gaseous CF3CF2CHF2⁻ (doublet, much stretched, anion of: 1,1,1,2,2,3,3-heptafluoropropane) was studied in ωB97X-D3(BJ) (remark: the ion is at best metastable), where its shortest C–F interatomic distance equals 1.346 Å, its shortest C–H interatomic distance equals 1.087 Å and its shortest C-C distance equals 1.473 Å.

Within ωB97X-D3(BJ), gaseous c-C3F6O⁺ (doublet, rearranged, cation of: hexafluoropropylene oxide) is found to have a shortest C–F interatomic distance of 1.251 Å, a shortest C-C distance of 1.543 Å and a shortest C–O interatomic distance of 1.248 Å.

gaseous CF3CH2OCF2CHF2⁻ (doublet, in loosely held pieces, anion of: 1,1,2,2-tetrafluoroethyl 2,2,2-trifluoroethyl ether) was studied in ωB97X-D3(BJ), where its shortest C–F interatomic distance equals 1.349 Å, its shortest C-C distance equals 1.475 Å, its shortest C–H interatomic distance equals 1.092 Å and its shortest C–O interatomic distance equals 1.245 Å.

gaseous Hhfac (Hhfac: hexafluoroacetylacetone (enol), hfac: hexafluoroacetylacetonate) was studied in PBE0-D3(BJ), where its minimum C-F distance equals 1.320 Å and its longest C-F bond length equals 1.34 Å.